DFT results

formula, space group, functional, remark, formation energy per atom [eV per atom]
Al2PSb, R3m, PET-MAD-S 1.6 (machine-learned potential), -, -0.40
Ta3SeS3, Cm, MACE-MPA-0 (machine-learned potential), -, -0.87
intermetallic AuNiSn, I4/mmm, r²SCAN, -, -0.08
SnGeO4, P2, PBEsol, doubtful: it includes the strain energy of another functional's geometry, -1.38